First-principles data

Q: What does HSE06 on r²SCAN geometries give for a Ga atom (neighbours O at 1.82, 1.83 and 1.84 Å; H at 1.70 Å; nearest metal Zn at 3.03 Å; 1.7 Å from the defect) at an O vacancy holding one H (charge 0; as H on metal; the missing O was bonded to 2 Ga and 1 Zn; nearest metals Zn at 1.6 Å, Ga at 1.9 Å, Ga at 2.1 Å, Zn at 3.1 Å and Zn at 3.5 Å) in amorphous Ga-Zn oxide (Ga:Zn = 1:2) (remark: a learned potential made the glass; this form is never the stable one in HSE06)?
A: The net s spin on the atom (in its PAW sphere) is 0.006 electrons, the net p spin on the atom (in its PAW sphere) is 0.010 electrons and the net d spin on the atom (in its PAW sphere) is 0.004 electrons.

Q: What does HSE06 on r²SCAN geometries give for the metal with the most spin at an O vacancy (charge +1) in amorphous multicomponent oxide with In, Ga and Zn cations in a mole ratio of 1:2:1 (remark: not checked against measurements; a learned potential made the glass; this method's Ga and In couplings were 30 to 70% too small in two measured radicals; the isotropic part lacks core polarization; such forms are almost never the stable ones; some sites aren't minima in HSE06)?
A: The isotropic ⁶⁹Ga hyperfine coupling (mean over 25 sites where that is Ga) is 2125 MHz, the isotropic ⁶⁹Ga hyperfine coupling (lowest of 25 sites where that is Ga) is 757 MHz, the isotropic ⁶⁹Ga hyperfine coupling (highest of 25 sites where that is Ga) is 4026 MHz and the scatter (1σ) of the isotropic ⁶⁹Ga hyperfine coupling (over 25 sites where that is Ga) is 996 MHz.